Computed values

Within r²SCAN+rVV10, Na6AsPS8 (Pm) (+2% uniaxial strain along [001], other dimensions held) (remark: doubtful) is found to have a harmonic average of the effective mass of holes over crystal directions of 4.847 mₑ.
Within DFT-HSE06, NaSrSbCl₆ (P312, trigonal) (at the lattice parameters of NaCaSbCl₆) (remark: doubtful) is found to have an average electron effective mass of 1.50 mₑ.
intermetallic Hf₅Pb (Cmmm, orthorhombic) (at the lattice parameters of Nb₅Pb) was studied in r²SCAN+SOC, where its near-Fermi-level density of states (DOS, window half-width ≈ 0.2 eV) equals 1.170 states/eV per atom.
intermetallic MoMnFeZn (F4̄3m, cubic) was studied in PET-OMat-S (machine-learned potential), where its K0 equals 204 GPa.
Cs6TeSO8F2 (F-43m) (-3% biaxial strain in the (111) plane) was studied in DFT-PBEsol, where its average electron effective mass equals 0.88 mₑ.
Within SCAN, intermetallic Sc₃CoPt₂ (P4/mmm, tetragonal) ((001) in-plane biaxial strain of -1.5%) (remark: doubtful) is found to have a magnetic moment of 0.17 μB per atom.
Hf₆Sn₂As (hafnium tin arsenide) (P6̄2m, hexagonal) was studied in DFT-PBEsol, where its K0 equals 133 GPa.
Al5Zn (Pmma) was studied in DFT-HSE06, where its V/N equals 16.4 Å3/atom.
intermetallic VMn₃Pd₁₂ (P4/mmm, tetragonal) was studied in DFT-r2SCAN, where its near-Fermi-level density of states (DOS, window half-width ≈ 0.4 eV) equals 0.820 states/eV per atom, its spin polarisation near the Fermi level equals 3.01 % and its largest local spin magnetic moment μ_spin equals 4.174 μ_B.
Within WC, intermetallic Nb₂PtCo₃ (R3̄m, rhombohedral) is found to have a theoretical band gap of 0.00 eV.
Within vdW-DF, C₂₆H₁₂S₈ (P1̄, triclinic) (at 2 gigapascals) is found to have a theoretical min. direct gap of 1.185 eV.
ordered In₀.₂₅Al₀.₇₅Sb₀.₇₅As₀.₂₅ (P3m1, trigonal) was studied in PET-MAD-S 1.6 (machine-learned potential), where its V/N equals 29.0 Å3/atom.
Within MACE-MPA-0 (machine-learned potential), intermetallic Ca₂Ir₂Al (Immm, orthorhombic) (+0.75% strain applied along the [001] axis) is found to have a strain-induced change in total energy of 0.411 meV atom⁻¹ and an axial stress under uniaxial loading (tensile positive) of 0.833 GPa.
Within DFT-r2SCAN, CdTiO3 (P-1) (on the lattice of CuTiO3) (remark: doubtful) is found to have an average electron effective mass of 1.31 mₑ.
Within DFT-PBEsol, intermetallic RhPd₃ (Pmmn, orthorhombic) (remark: doubtful) is found to have a magnetic moment of 0.51 μB per atom.
ordered Ti₁.₅Zr₀.₅BiP (P6̄m2, hexagonal) (at 5 gigapascals) was studied in r²SCAN+SOC, where its near-Fermi-level density of states (DOS, window half-width ≈ 0.4 eV) equals 0.472 states/eV per atom.